AlIn₃P₄ (space group P-43m, no. 215), uniaxial strain ε = -1% along [111] by PBEsol (remark: doubtful) => total (electronic + ionic) dielectric constant 12.9
CsNa2SbSe2S2 (space group Fmm2) by PBEsol => total (electronic + ionic) dielectric constant 8.5
LiSn2I5 (space group C2), +2% uniaxial strain along [100] by PBEsol => total (electronic + ionic) dielectric constant 29.2
Zn₃MoO₆ (space group R3, no. 146) by PBEsol => total (electronic + ionic) dielectric constant 28.8
Ga₄AlP₄As (space group Imm2, no. 44), (010) in-plane biaxial strain of +1.6% by PBEsol (remark: doubtful) => total (electronic + ionic) dielectric constant 13.1
SrLaLiSSe₂ (space group Cmcm, no. 63) by PBEsol => total (electronic + ionic) dielectric constant 15.1
Na2TiF6 (space group P-62m) by PBEsol (remark: doubtful: two programs disagree under PBEsol) => total (electronic + ionic) dielectric constant 19.7
Ra2LaPO6 (space group Fm-3m) by PBEsol => total (electronic + ionic) dielectric constant 22.1
Sr₂Hf₃O₈ (space group C2/m, no. 12) by r2SCAN => total (electronic + ionic) dielectric constant 14.2
In2AlP2As (space group I-4m2) by PBEsol (remark: doubtful) => total (electronic + ionic) dielectric constant 14.1
Mg₃Te₂S (space group Cc, no. 9), (001) in-plane biaxial strain of +0.75% by r2SCAN => total (electronic + ionic) dielectric constant 7.3
Sr₂LaNbO₆ (space group R-3, no. 148) by r2SCAN => total (electronic + ionic) dielectric constant 61.9 [experiment: Sr(La0.5Nb0.5)O3 (alloy, P21/c): static permittivity = 27.5 (ceramic, at 8.3 GHz)]
ScZn₃AlO₆ (space group R3m, no. 160) by PBEsol => total (electronic + ionic) dielectric constant 12.2
InPO₄ (indium orthophosphate) (space group I4₁/amd, no. 141) by PBEsol => total (electronic + ionic) dielectric constant 9.7
NaLiBaSnO4 (space group I-4) by PBEsol => total (electronic + ionic) dielectric constant 10.9
Y₃BiO₂S₄ (space group Cm, no. 8) by r2SCAN => total (electronic + ionic) dielectric constant 39.5